{"formula": "Ruddlesden-Popper-type Sr4Zr3O10", "case": "+2% biaxially strained (001) film, P21/c structure, axes as in the high-symmetry RP parent cell, a ≤ b", "xc": "PBEsol", "remark": "not checked against measurements; the Ruddlesden-Popper cell can't hold tilts that may lower it", "lattice parameter a [Å]": 4.182, "cell length b [Å]": 4.182, "lattice parameter c [Å]": 28.517, "Vf.u. [Å^3]": 249.38, "average cation–anion–cation bond angle between linked octahedra [degrees]": 157.5, "greatest deviation of any interaxial angle from 90° [degrees]": 0.3}